DFT results

Ta2NbMoB4 (space group Amm2), neutral H interstitial, 24-atom cell
functional: r2SCAN meta-GGA
remark: doubtful: two programs disagree under PBEsol
reflectance (589 nm): 53.51 %
imaginary refractive index (589 nm): 3.130
imaginary refractive index (193 nm): 2.389

L12 AgCu3, neutral Ag vacancy (VAg), 32 atoms per supercell
functional: r2SCAN meta-GGA
reflectance (589 nm): 67.53 %
refractive index at a wavelength of 589 nm: 1.096
imaginary refractive index (589 nm): 3.018
refractive index at a wavelength of 193 nm: 0.987
imaginary refractive index (193 nm): 1.413

Ag4 Au1 Sn1 (space group C2/m)
functional: r2SCAN meta-GGA
reflectance (589 nm): 73.93 %
refractive index at a wavelength of 589 nm: 1.556
imaginary refractive index (589 nm): 4.165
refractive index at a wavelength of 193 nm: 1.135
imaginary refractive index (193 nm): 1.468

Ge2 Hg3 Ni8 Zn3 (space group Amm2)
functional: OFR2
reflectance (589 nm): 48.75 %
refractive index at a wavelength of 589 nm: 2.249
imaginary refractive index (589 nm): 2.645
refractive index at a wavelength of 193 nm: 1.303
imaginary refractive index (193 nm): 2.255

As6 B1 In5 (space group Pm)
functional: MS2
reflectance (589 nm): 37.83 %
refractive index at a wavelength of 589 nm: 3.843
imaginary refractive index (589 nm): 1.127
refractive index at a wavelength of 193 nm: 1.147
imaginary refractive index (193 nm): 2.433

Sn2S2TeSe (space group Pmc21)
functional: r2SCAN meta-GGA
reflectance (589 nm): 32.37 %
refractive index at a wavelength of 589 nm: 3.449
imaginary refractive index (589 nm): 0.777
refractive index at a wavelength of 193 nm: 1.686
imaginary refractive index (193 nm): 2.539

Al4 Ni1 Rh3 (space group P4/mmm)
functional: v2-sregTM
reflectance (589 nm): 47.42 %
refractive index at a wavelength of 589 nm: 2.568
imaginary refractive index (589 nm): 2.609
refractive index at a wavelength of 193 nm: 2.169
imaginary refractive index (193 nm): 1.724

Ag1 Au1 F6 (space group R-3), Hg substituting for Au (HgAu), substituted fraction x = 1/4
functional: DFT (PBEsol)
remark: doubtful
reflectance (589 nm): 40.17 %
refractive index at a wavelength of 589 nm: 1.233
imaginary refractive index (589 nm): 1.805
imaginary refractive index (193 nm): 0.723

Cu5 V1 (space group P2/m)
functional: DFT (PBEsol)
reflectance (589 nm): 62.33 %
refractive index at a wavelength of 589 nm: 4.189
imaginary refractive index (589 nm): 4.189
refractive index at a wavelength of 193 nm: 1.145
imaginary refractive index (193 nm): 2.050

W2HfTiSi2Ge6 (space group C2)
functional: r2SCAN meta-GGA
reflectance (589 nm): 52.46 %
refractive index at a wavelength of 589 nm: 4.283
imaginary refractive index (589 nm): 2.852
refractive index at a wavelength of 193 nm: 1.938
imaginary refractive index (193 nm): 3.343

Al4 Co1 Rh3 (space group P4/mmm)
functional: DFT (PBEsol)
reflectance (589 nm): 49.09 %
refractive index at a wavelength of 589 nm: 2.862
imaginary refractive index (589 nm): 2.752
refractive index at a wavelength of 193 nm: 2.246
imaginary refractive index (193 nm): 1.833

tetragonal rutile VO2
functional: DFT (PBEsol)
reflectance (589 nm): 17.68 %
refractive index at a wavelength of 589 nm: 2.421
imaginary refractive index (589 nm): 0.243
refractive index at a wavelength of 193 nm: 2.147
imaginary refractive index (193 nm): 1.269
experimental value: VO2 (P42/mnm): refractive index = 2.16 (film, at 1540 nm, metallic state, above the transition near 61 C, spectroscopic ellipsometry)

B1 Ga1 Zr4 (space group P4/mcc)
functional: r2SCAN meta-GGA
reflectance (589 nm): 51.34 %
refractive index at a wavelength of 589 nm: 2.410
imaginary refractive index (589 nm): 2.861
refractive index at a wavelength of 193 nm: 1.802
imaginary refractive index (193 nm): 2.506

Co1 Ni2 Si3 (space group P4/mmm)
functional: WC
reflectance (589 nm): 52.59 %
refractive index at a wavelength of 589 nm: 2.531
imaginary refractive index (589 nm): 2.981
refractive index at a wavelength of 193 nm: 2.823
imaginary refractive index (193 nm): 3.870

Al3 Ga1 S2 Se2 Te2 (space group P1)
functional: DFT (PBEsol)
reflectance (589 nm): 26.45 %
refractive index at a wavelength of 589 nm: 3.116
imaginary refractive index (589 nm): 0.079
refractive index at a wavelength of 193 nm: 1.927
imaginary refractive index (193 nm): 2.113

stannite Cu2HgGeS4 (space group I-42m)
functional: optB88-vdW
reflectance (589 nm): 28.57 %
refractive index at a wavelength of 589 nm: 2.825
imaginary refractive index (589 nm): 1.091
refractive index at a wavelength of 193 nm: 2.175
imaginary refractive index (193 nm): 1.736

TiIrCo4 (space group F-43m)
functional: DFT (PBEsol)
remark: doubtful
reflectance (589 nm): 62.74 %
refractive index at a wavelength of 589 nm: 3.946
imaginary refractive index (589 nm): 4.231
refractive index at a wavelength of 193 nm: 0.896
imaginary refractive index (193 nm): 2.168

D03 WTa3 (space group Fm-3m)
functional: optB88-vdW
remark: doubtful
reflectance (589 nm): 50.21 %
refractive index at a wavelength of 589 nm: 3.125
imaginary refractive index (589 nm): 2.844
imaginary refractive index (193 nm): 3.118

Au1 In1 Mg1 Zr1 (space group F-43m)
functional: r2SCAN meta-GGA
reflectance (589 nm): 43.10 %
refractive index at a wavelength of 589 nm: 2.971
imaginary refractive index (589 nm): 2.262
refractive index at a wavelength of 193 nm: 1.302
imaginary refractive index (193 nm): 2.620

Ge2 Ti1 (space group Pnma)
functional: r2SCAN meta-GGA
reflectance (589 nm): 54.39 %
refractive index at a wavelength of 589 nm: 4.074
imaginary refractive index (589 nm): 3.160
refractive index at a wavelength of 193 nm: 1.293
imaginary refractive index (193 nm): 2.948

Cs1 Hg2 Se2 Te2 Tl1 (space group C2)
functional: r2SCAN meta-GGA
remark: doubtful: two programs disagree under PBEsol
reflectance (589 nm): 32.20 %
refractive index at a wavelength of 589 nm: 3.316
imaginary refractive index (589 nm): 0.967

Cd1 F6 Ni1 (space group R-3)
functional: DFT (PBEsol)
remark: doubtful: two programs disagree under PBEsol
reflectance (589 nm): 18.29 %
refractive index at a wavelength of 589 nm: 2.295
imaginary refractive index (589 nm): 0.614

P5 Ti4 (space group I4/m)
functional: MS-B86bl
reflectance (589 nm): 49.20 %
refractive index at a wavelength of 589 nm: 3.521
imaginary refractive index (589 nm): 2.699
refractive index at a wavelength of 193 nm: 1.548
imaginary refractive index (193 nm): 1.884

Ga3InAs3Sb (space group Cm)
functional: r2SCAN meta-GGA
reflectance (589 nm): 41.10 %
refractive index at a wavelength of 589 nm: 4.354
refractive index at a wavelength of 193 nm: 1.136
imaginary refractive index (193 nm): 2.571